First-principles data

- vacancy on the Si site near the interface of SiO2 and relaxed Si0.25Ge0.75 (001), at a depth of 2.4 Å in the Si0.25Ge0.75 from interface 1, with 2 Ge + 2 Si as nearest neighbors: HISS (remark: one site in one model; includes a wider rearrangement of the stack; the same calculation in HSE06 missed its lab check) energy of the 0/-1 transition level relative to the valence-band edge of Si0.25Ge0.75 0.34 eV